First-principles data

Calculations on the (001) surface of ScSbSe3 in P21/m (ending in Se over Se and Sb) with r²SCAN+rVV10 yield a surface energy of 0.14 J/m².
With r²SCAN, we obtain for the monoclinic Sr₂CaWO₆(101̄) surface (O-terminated, with O and O beneath) a surface energy of 1.20 J/m².
Calculations on the hP16-tungsten triboride(112̄2) surface (terminated by 3 B, with 2 W beneath) with r²SCAN yield a surface energy of 2.96 J/m².
Calculations on the monoclinic Mg₄W₂O₉(001) surface in C2/c, #15 (Mg-terminated, with 3 O beneath) with r²SCAN+U yield a surface energy of 1.22 J/m².
With r²SCAN, we obtain for the (011) surface of LaCuTeS in P21/c (ending in Te over La) a surface energy of 0.58 J/m².
With r²SCAN+rVV10, we obtain for the monoclinic Ba₃SnP₃(010) surface in P2₁/c, #14 (Ba-terminated, with P beneath) a surface energy of 0.73 J/m².
With r²SCAN+U, we obtain for the (10-10) surface of ZnMnSnF6 in P-31c (ending in Zn (out of ZnMn) over half a plane of F, half a plane of F, Mn (out of ZnMn) and Sn2F4) a surface energy of 0.30 J/m².
With r²SCAN+rVV10, we obtain for the tetragonal BaAl₂Te₄(100) surface in P4/nbm, #125 (terminated by 2 Te, with BaAl₂ beneath) a surface energy of 0.32 J/m².